Simulation summary

## LiNbO3-type lithium tantalate, (11-20)-oriented surface, 10.4 Å film
PET-OMAD-S (machine-learned potential) results
surface energy: 1.33 J/m2

## ordered Ga₀.₅Al₀.₅As (P3m1, #156), (11-20)-oriented surface, 6.0 Å film
DFT-PBE results
remark: doubtful: it includes the strain energy of another functional's geometry
surface energy: 0.60 J/m2

## CuAuLi₄Sb₂ (R3m, #160), (11-20)-oriented surface, 9.0 Å film
DFT (LDA) results
remark: doubtful: it includes the strain energy of another functional's geometry
surface energy: 0.72 J/m2

## Sn₄Ir (Ccce, #68), (110)-oriented surface, 5.6 Å film
RPBE results
remark: doubtful: it includes the strain energy of another functional's geometry
surface energy: 0.43 J/m2

## SnSi₃C₂Ge₂ (P3m1, #156), (11-20)-oriented surface, 7.3 Å film
PET-OMat-S (machine-learned potential) results
surface energy: 0.70 J/m2

## bcc chromium metal, (110)-oriented surface, 8.0 Å film
ADP (force field) results
surface energy: 2.19 J/m2
experimental value: Cr (bcc, Im-3m): mean surface energy = 2.32 J/m² (value for 0 K)

## manganese ditelluride (MnTe₂) (Pa-3, #205), (001)-oriented surface, 6.4 Å film
DFT-PBE results
surface energy: 0.24 J/m2

## C49 hafnium disilicide (Cmcm, #63), (110)-oriented surface, 10.7 Å film
DFT-r2SCAN results
remark: doubtful: it includes the strain energy of another functional's geometry
surface energy: 1.94 J/m2